Simulation summary

* hydroxylated MgO(111), with 13.1 bridging OH per nm², Mg atom (bonded to 3 O of the surface) of the adsorbed product of the step O-H* + O-Mg(C5H5)* → (O)2Mg* + CpH (earlier: MgCp2 binds at O-H and loses Cp as CpH), coverage 1.09 per nm²: HSE06 ΔSCF on r2SCAN+rVV10 geometries (remark: its lab check passed, but had no case like this; the product may have lower forms) ΔBE(Mg 2p3/2) vs. the substrate peak 1.82 eV